crystal  space group  method  result
C$_{8}$H$_{16}$Cl$_{2}$S$_{2}$Se  C2/c  r2SCAN+rVV10  mean Bader charge (C) -0.05 e; mean Bader charge (H) 0.05 e; mean Bader charge (Se) 0.46 e; mean Bader charge (S) 0.07 e; mean Bader charge (Cl) -0.54 e
AsCoSc  Pnma  DFT (r2SCAN)  mean Bader charge (Sc) 1.54 e; mean Bader charge (Co) -0.28 e; mean Bader charge (As) -1.26 e
EuNaO$_{7}$P$_{2}$  P2$_{1}$/c  DFT (r2SCAN)  mean Bader charge (Na) 0.90 e; mean Bader charge (Eu) 2.25 e; mean Bader charge (P) 3.87 e; mean Bader charge (O) -1.56 e
CuF$_{6}$Fr$_{3}$  P$\bar{1}$  DFT (r2SCAN)  mean Bader charge (Fr) 0.94 e; mean Bader charge (Cu) 1.74 e; mean Bader charge (F) -0.76 e